First-principles data

Calculations on ScGeTe (No. 129) with r²SCAN+rVV10 yield a net magnetization of 0.0 μB/atom.

Calculations on Ni8CuF24 (No. 1) with r²SCAN yield a D_calc of 4.47 g/cm³, an energy relative to competing phases of 43 meV/atom and a cohesive energy E_c of 3.84 eV/atom.

With rev-vdW-DF2, we obtain for AgBr2 (P4/nmm) a calculated VBM–CBM gap of 0.0 eV.

With HSE, we obtain for Pt2GeP2S (No. 4) a mean atomic volume of 16 Å3/atom.

Calculations on the (104) facet of Ti7AlLa4Ba4O21N3 (No. 1) with r²SCAN yield a surface energy of 1.2 J m⁻².

With Boltzmann equation in r²SCAN, we obtain for ZnMgO2 (No. 156) (temperature: 300) an isotropic average of the lattice thermal conductivity at 300 K at the r2SCAN level of 44.9 W m⁻¹ K⁻¹, a lattice thermal conductivity along the least conductive direction at 300 K (BTE, r2SCAN) of 34.85 W m⁻¹ K⁻¹, a κ_L anisotropy (max/min) at 300 K from the r²SCAN phonon BTE of 1.43, a mean relative phonon linewidth at 300 K (BTE, r2SCAN) of 0.86 % and a proportion of κ_L due to wave-like phonon tunnelling at 300 K (Boltzmann equation, r2SCAN) of 0.25 %.

Calculations on Nd3CaTe4 (No. 65) with r²SCAN yield a variation of reflectance R with polarisation at 555 nm of 3 points.

Calculations on diamond (carbon) with r²SCAN+rVV10 yield a shear modulus of 550 GPa and a Young's modulus of elasticity of 1175 GPa. As measured, it has a shear modulus of 534.3 GPa (diamond, Brillouin scattering) and a Young's modulus of 1200 GPa (diamond, approximate value).

With r²SCAN, we obtain for Pt3Ni3Co2Fe (No. 5) a FM stabilisation energy against the most favourable competing order of 59 meV per magnetic atom.

With r²SCAN, we obtain for In2Sc6O (No. 225) a ΔE_f of -1.0 eV/atom.

With r²SCAN+U, we obtain for V2CeSrO8 (No. 14) a mean atomic volume of 13 Å3/atom.

With r²SCAN, we obtain for KSr2Ta3O9 (P4/mmm) a net magnetization of 0.0 μB/atom.